Calculated properties

Q: What does LDA give for the (0001) surface of Ta5Mo2 (R-3m) (6.5 Å film) (remark: doubtful: it includes the strain energy of another functional's geometry)?
A: The surface energy is 3.62 J/m2.